DFT results

r2SCAN+U gives Cs8Mo3O12(AsO4) (P1) (remark: the magnetic order is undecided) a magnetic moment of 0.04 Bohr magnetons per atom. r2SCAN+D4 predicts that Y8Rh5O8(OH)4Se4S4 (P2/m) (remark: the magnetic order is undecided) has a magnetic moment of 0.02 Bohr magnetons per atom. DFT-r2SCAN predicts that Tc3CO (P-3m1) has a magnetic moment of 0.00 Bohr magnetons per atom. DFT-r2SCAN predicts that Sc2TiO5 (C2/c, monoclinic) has a magnetic moment of 0.00 Bohr magnetons per atom.